optB88-vdW gives orthorhombic Pb3O4 [Pbam] (-1% biaxial strain in the (001) plane) a CBM effective mass of 0.51 m_e.
r2SCAN+rVV10 predicts that triclinic C8H6N2O2S4 [P-1] (at 1.5 GPa) has a CBM effective mass of 0.76 m_e.
PBEsol gives tetragonal CsNa2VSe4 [I-42m] a CBM effective mass of 0.90 m_e.
r²SCAN predicts that defect chalcopyrite CdAl2Se4 [I-4] (+1.6% biaxial strain in the (001) plane, other dimensions held) has a CBM effective mass of 0.21 m_e.
HSE06 gives rhombohedral InSbF6 [R-3] (remark: doubtful: two programs disagree under PBEsol) a CBM effective mass of 0.77 m_e.
TASK gives Na3BrI2 [Imm2] a CBM effective mass of 0.42 m_e.
AM05 predicts that tetragonal Rb4WO5 [I4] (on the lattice of Cs4WO5) has a CBM effective mass of 0.59 m_e.
r²SCAN gives rhombohedral NiPbCl6 [R-3] a CBM effective mass of 0.73 m_e.
PBEsol+D3(BJ) predicts that tetragonal NaClF [I4/mmm] (+1.6% biaxial strain in the (110) plane, other dimensions held) has a CBM effective mass of 1.03 m_e.
r²SCAN predicts that delta-VPO5 (+2% uniaxial strain along [001]) has a CBM effective mass of 3.02 m_e.
TASK predicts that monoclinic C8H6Te2 [P21/c] (remark: doubtful) has a CBM effective mass of 2.78 m_e.
PBEsol gives HfZr3S8 [P-4m2] a CBM effective mass of 0.24 m_e.
r2SCAN+rVV10 predicts that monoclinic Na6AsPS8 [Pm] (+2% uniaxial strain along [001], other dimensions held) (remark: doubtful) has a CBM effective mass of 2.00 m_e.
LDA predicts that monoclinic C6Cl4O2 [P21/c] (at 4.5 GPa) (remark: doubtful) has a CBM effective mass of 2.37 m_e.
PBEsol predicts that CaGe2S3 [I4/mmm] (on the lattice of CaSn2S3) has a CBM effective mass of 0.19 m_e.
PBEsol+D3(BJ) predicts that Au3AsS4 [Pmn21] (remark: doubtful: the gap is so narrow that the bands may be inverted) has a CBM effective mass of 0.92 m_e.